First-principles data

Formula; System; Theory; Remark; avg. tail tilt vs. surface normal [deg]
pristine RuAl(110); ordered monolayer of the carboxylic acid C5H10O2 (R-COOH → RCOO* + ½ H2, R = butyl), 5.32 molecules per nm², 2 per cell; rev-vdW-DF2; "this kind of calculation missed its lab check; r2SCAN+rVV10's magnetism here may be an artefact; such tilts were far too large"; 38
bare w-ZnO(10-10); ordered monolayer of the phosphonic acid C12H11O3P (R-PO(OH)2 → RPO3H* + H*, R = biphenyl-4-yl, H* on a surface anion), 2.39 molecules per nm², 2 per cell; rev-vdW-DF2; "this kind of calculation missed its lab check; such tilts were far too large; protons moved, so the layer isn't quite the equation's product"; 52.5
pristine MgO(100); ordered monolayer of the amine C18H39N (R-NH2 → RNH2*, R = octadecyl), 3.25 molecules per nm², 2 per cell; rev-vdW-DF2; "this kind of calculation missed its lab check; such tilts were far too large"; 55.5
bare AlN(10-10); ordered monolayer of the phosphonic acid C11H26NO3P (R-PO(OH)2 → RPO3H* + H*, R = 11-aminoundecyl, H* on a surface anion), 4.32 molecules per nm², 2 per cell; rev-vdW-DF2; "this kind of calculation missed its lab check; such tilts were far too large; protons moved, so the layer isn't quite the equation's product; the molecules pull a cation off the surface, and may etch it"; 40
bare monoclinic ZrO2(-111); ordered monolayer of the sulfonic acid C6H6O3S (R-SO3H → RSO3* + H*, R = phenyl, H* on a surface anion), 4.51 molecules per nm², 2 per cell; rev-vdW-DF2; "this kind of calculation missed its lab check; such tilts were far too large"; 21.5
uncoated W2N(001) in the tetragonal β-Mo2N structure type; ordered monolayer of the thiol C10H5F17S (R-SH → RS* + ½ H2, R = 1H,1H,2H,2H-perfluorodecyl), 3.64 molecules per nm², 2 per cell; rev-vdW-DF2; "this kind of calculation missed its lab check; such tilts were far too large"; 26.5
theta-TaN(0001) terminated by Ta; ordered monolayer of the phosphonic acid C12H27O3P (R-PO(OH)2 → RPO3H* + ½ H2, R = dodecyl), 3.84 molecules per nm², 2 per cell; rev-vdW-DF2; "this kind of calculation missed its lab check; such tilts were far too large; a head's P has sunk onto the metal, so it's no plain phosphonate; a packing with broken molecules is lower, so the layer may not last; a proton has passed between the heads, so the equation gives their average form"; 46.5
clean α-Al2O3(1-102) surface; ordered monolayer of the carboxylic acid C11H5F17O2 (R-COOH → RCOO* + H*, R = 1H,1H,2H,2H-perfluorodecyl, H* on a surface anion), 3.08 molecules per nm², 3 per cell; rev-vdW-DF2; "this kind of calculation missed its lab check; such tilts were far too large"; 39
bare Au(111); ordered monolayer of the carboxylic acid C12H25NO2 (R-COOH → RCOO* + ½ H2, R = 11-aminoundecyl), 5.49 molecules per nm², 2 per cell; rev-vdW-DF2; "this kind of calculation missed its lab check; such tilts were far too large; without the herringbone reconstruction"; 29
bare rutile TiO2(110); ordered monolayer of the carboxylic acid C5H10O2 (R-COOH → RCOO* + H*, R = butyl, H* on a surface anion), 5.23 molecules per nm², 2 per cell; rev-vdW-DF2; "this kind of calculation missed its lab check; sensitive to the slab's thickness; such tilts were far too large; not every molecule is bonded to the surface; protons moved, so the layer isn't quite the equation's product"; 33.5
bare monoclinic HfO2(001) substrate; ordered monolayer of the alcohol C10H5F17O (R-OH → RO* + H*, R = 1H,1H,2H,2H-perfluorodecyl, H* on a surface anion), 2.53 molecules per nm², 2 per cell; rev-vdW-DF2; "this kind of calculation missed its lab check; such tilts were far too large"; 49
bare CoSi2(111), ending in a Si-Co-Si trilayer; ordered monolayer of the thiol C18H38S (R-SH → RS* + ½ H2, R = octadecyl), 4.1 molecules per nm², 2 per cell; rev-vdW-DF2; "this kind of calculation missed its lab check; such tilts were far too large"; 43
pristine W(110); ordered monolayer of the phosphonic acid C7H9O3P (R-PO(OH)2 → RPO3H* + ½ H2, R = benzyl), 4.72 molecules per nm², 2 per cell; rev-vdW-DF2; "this kind of calculation missed its lab check; such tilts were far too large"; 40.5
bare rutile SnO2(110); ordered monolayer of the phosphonic acid C6H7O3P (R-PO(OH)2 → RPO3H* + H*, R = phenyl, H* on a surface anion), 4.66 molecules per nm², 2 per cell; rev-vdW-DF2; "this kind of calculation missed its lab check; sensitive to the slab's thickness; such tilts were far too large; not every molecule is bonded to the surface; protons moved, so the layer isn't quite the equation's product"; 14
pristine Cu(100); ordered monolayer of the carboxylic acid C13H10O2 (R-COOH → RCOO* + ½ H2, R = biphenyl-4-yl), 4.51 molecules per nm², 2 per cell; rev-vdW-DF2; "this kind of calculation missed its lab check; such tilts were far too large"; 4
H-terminated Ge(111) (one H per surface Ge atom); ordered monolayer of the alkyne C12H5F17 (Ge-H* + R-C≡CH → Ge-CH=CHR*, R = 1H,1H,2H,2H-perfluorodecyl), 2.89 molecules per nm², 2 per cell; rev-vdW-DF2; "this kind of calculation missed its lab check; such tilts were far too large"; 46